Simulation summary

| crystal | system | method | remark | result |
|---|---|---|---|---|
| H-terminated Si(111) with one H per top-layer Si atom | etch step (*Si)SiCl3 → *SiCl + SiCl2(g) (SiCl2 leaving; once the site has reacted with 2 HCl), 1.15 nm² surface cell | rev-vdW-DF2//r2SCAN+rVV10 | r2SCAN+rVV10 missed its lab check on barriers; its electronic state is in doubt | barrier height 1.56 eV; reverse activation energy from the adsorbed products 0.39 eV |
| single-silanol-terminated (101) surface of α-cristobalite SiO2 with a hydroxyl density of 4.9 nm⁻² | etch step (*O)3SiBr + HF(g) → (*O)2SiBrF + *OH (HF breaking the Si-O back bond), 1.63 nm² surface cell | HSE06-D3(BJ)//r2SCAN+rVV10 | r2SCAN+rVV10 missed its lab check on barriers | forward barrier from the adsorbed state 1.64 eV; transition-state energy relative to the separated reactants 1.06 eV; reverse activation energy 0.30 eV; E_a,overall (largest value of later-state energy minus earlier-state energy) 1.64 eV |
| Si0.5Ge0.5(100), with OH on each dimer's Si and H on its Ge, on alternate sides of the row | reaction OH* + BuSH → SBu* + H2O (BuSH = butanethiol), 1.22 nm² supercell | ωB97M-V//r2SCAN+rVV10 | r2SCAN+rVV10 missed its lab check on barriers; one random arrangement of the alloy | activation energy E_a referenced to the adsorbed state 1.45 eV; transition-state energy relative to the separated reactants 0.79 eV |
| a-Si3N4 slab terminated by NH2 (4.3 nm⁻²) and NH (4.3 nm⁻²) | reaction C6H4N3* + H2 → benzotriazole + H* at a full inhibitor layer of benzotriazole (bound by benzotriazole + NH2* → C6H4N3* + NH3; 3.4 per nm²), 1.16 nm² supercell | rev-vdW-DF2//r2SCAN+rVV10 | r2SCAN+rVV10 missed its lab check on layers' densities and losses; its edge-sharing tetrahedra may be unusually reactive; one patch of a glass that a learned potential made; the slab has a lower form | activation energy E_a referenced to the adsorbed state 2.33 eV; transition-state energy relative to the separated reactants 2.19 eV; reaction energy to the adsorbed products, relative to the separated reactants 0.22 eV; overall reaction energy, separated reactants to separated products 1.09 eV; by-product desorption energy 0.87 eV |
| glassy Al2O3 | reaction Al-O + H2 → Al-H + H-O of one molecule with one Al-O bond, representative scissile bond of 1.83 Å, attacked Al center 5-fold coordinated by O, departing O 3-fold by Al, angled 98° and 107° from that bond | r2SCAN on r2SCAN+rVV10 geometries | barely checked against measurements; a learned potential made the glass; probably about 0.2 eV too low, to judge by coupled cluster on molecules; the search is unsure in glasses with a metal; includes the molecule's move from another atom, where it may react more easily | ΔE‡ relative to the molecule's lowest minimum beside the bond 1.46 eV |